First-principles data

YScGaBr in P3m1
functional: DFT-r2SCAN
total magnetic moment per atom: 0.00 Bohr magnetons per atom

CsIrPb4 in P4/nbm
functional: DFT-PBE
density ρ: 8.94 g/cm^3
E_hull (compound itself excluded from the hull): 61 meV atom⁻¹
cohesive energy per atom: 3.36 eV per atom
Fermi-level density of states: 0.21 per eV per atom

Lu3Ga5O12 garnet
functional: DFT-r2SCAN
density ρ: 7.85 g/cm^3
E_hull (compound itself excluded from the hull): -24 meV atom⁻¹
cohesive energy per atom: 5.85 eV per atom

InAs incorporating 47% GaAs and 10^19.2 beryllium atoms per cm³, grown at 500 °C with anion share 0.8 under a hydrogen pressure of 10^−1 bar and subsequently heat-treated at 400 °C
functional: HSE (33% exact exchange) defect energies with PBEsol corrections in mass action
common logarithm of the number of holes per cubic centimeter: 19.20
log10 of the compensating charge concentration in cm⁻³: 16.56